Task: estimate the r2SCAN result for In₄Sr₃Ba [P4/mmm].
Answer: interband ε2 (3 eV) 5.0 and interband ε2 (5 eV) 4.2

Task: estimate the r2SCAN result for InPd₂Mg₂ [P4/mbm].
Answer: interband ε2 (3 eV) 6.9 and interband ε2 (5 eV) 4.0

Q: What does r2SCAN give for Ga₄Ni₄La₃ [I4̄3m]?
A: The interband ε2 (0.5 eV) is 54, the interband ε2 (0.75 eV) is 35, the interband ε2 (1 eV) is 25, the interband ε2 (1.25 eV) is 30, the interband ε2 (1.5 eV) is 36 and the interband ε2 (2 eV) is 23.

Task: estimate the r2SCAN+rVV10 result for Cu2ZnGeTe3S [Cm].
Answer: interband ε2 (0.5 eV) 2.8, interband ε2 (0.75 eV) 4.4, interband ε2 (1 eV) 6.5, interband ε2 (1.25 eV) 7.9, interband ε2 (1.5 eV) 7.6 and interband ε2 (2 eV) 4.7

Q: What does r2SCAN give for NiZrAs [Pnma]?
A: The interband ε2 (0.5 eV) is 43, the interband ε2 (0.75 eV) is 33, the interband ε2 (1 eV) is 25, the interband ε2 (1.25 eV) is 20, the interband ε2 (1.5 eV) is 20 and the interband ε2 (2 eV) is 19.

Q: What does r2SCAN give for In8IrO8 [Fm-3m]?
A: The interband ε2 (3 eV) is 5.1 and the interband ε2 (5 eV) is 2.6.

Task: estimate the r2SCAN result for Y2ScSe3 [Immm].
Answer: interband ε2 (3 eV) 1.3 and interband ε2 (5 eV) 6.9

Task: estimate the r2SCAN result for MnIr2Ga4 [R-3m].
Answer: interband ε2 (0.5 eV) 23, interband ε2 (0.75 eV) 25, interband ε2 (1 eV) 24, interband ε2 (1.25 eV) 31, interband ε2 (1.5 eV) 27 and interband ε2 (2 eV) 15

Task: estimate the r2SCAN result for Pt₃Sb [Cmmm].
Answer: interband ε2 (3 eV) 19 and interband ε2 (5 eV) 11

Q: What does r2SCAN give for TiNi₂Si [P6₃/mmc]?
A: The interband ε2 (3 eV) is 20 and the interband ε2 (5 eV) is 8.6.

Task: estimate the r2SCAN result for InPtPdY [P3̄m1].
Answer: interband ε2 (0.5 eV) 90, interband ε2 (0.75 eV) 47, interband ε2 (1 eV) 27, interband ε2 (1.25 eV) 18, interband ε2 (1.5 eV) 12 and interband ε2 (2 eV) 10

Q: What does r2SCAN give for Al₂Ga₂Ni₃ [R3̄m]?
A: The interband ε2 (0.5 eV) is 43, the interband ε2 (0.75 eV) is 42, the interband ε2 (1 eV) is 24, the interband ε2 (1.25 eV) is 20, the interband ε2 (1.5 eV) is 17 and the interband ε2 (2 eV) is 8.9.

Q: What does r2SCAN give for Al₅Ga₃ [Fmmm]?
A: The interband ε2 (3 eV) is 5.1 and the interband ε2 (5 eV) is 1.0.

Q: What does r2SCAN give for PtGe [C2/m]?
A: The interband ε2 (0.5 eV) is 43, the interband ε2 (0.75 eV) is 41, the interband ε2 (1 eV) is 45, the interband ε2 (1.25 eV) is 27, the interband ε2 (1.5 eV) is 23 and the interband ε2 (2 eV) is 19.

Q: What does r2SCAN+rVV10 give for ScBiSe [P4/nmm]?
A: The interband ε2 (3 eV) is 6.8 and the interband ε2 (5 eV) is 7.4.

Q: What does r2SCAN give for Sc2HfSi2 [P4/mbm]?
A: The interband ε2 (3 eV) is 11 and the interband ε2 (5 eV) is 8.8.

Q: What does r2SCAN give for Pd₅Mg₃ [Cmmm]?
A: The interband ε2 (3 eV) is 9.1 and the interband ε2 (5 eV) is 4.3.

Task: estimate the r2SCAN result for ZnAgCa₂ [P2₁/m].
Answer: interband ε2 (3 eV) 3.2 and interband ε2 (5 eV) 2.3

Task: estimate the r2SCAN+U result for CoCu₆O₈ [Fm3̄m].
Answer: interband ε2 (3 eV) 7.5 and interband ε2 (5 eV) 2.8

Task: estimate the r2SCAN result for LaZnGe [P63/mmc].
Answer: interband ε2 (3 eV) 16 and interband ε2 (5 eV) 10

Task: estimate the r2SCAN result for SnPb₃Zr₅ [P6₃/mcm].
Answer: interband ε2 (3 eV) 18 and interband ε2 (5 eV) 13

Task: estimate the r2SCAN result for DyGa [Cmcm].
Answer: interband ε2 (3 eV) 10 and interband ε2 (5 eV) 12

Task: estimate the r2SCAN result for Ba2PtZn3 [Fmmm].
Answer: interband ε2 (0.5 eV) 50, interband ε2 (0.75 eV) 36, interband ε2 (1 eV) 29, interband ε2 (1.25 eV) 25, interband ε2 (1.5 eV) 19 and interband ε2 (2 eV) 9.3

Q: What does r2SCAN give for SnInHf₄C₂ [P6̄m2]?
A: The interband ε2 (3 eV) is 13 and the interband ε2 (5 eV) is 9.5.